Computed values

With LDA against the same mixture relaxed again, we obtain for Ti$_2$SiN (space group No. 194) (compare: mixture) a formation energy with respect to competing phases (LDA) of 13 meV per atom.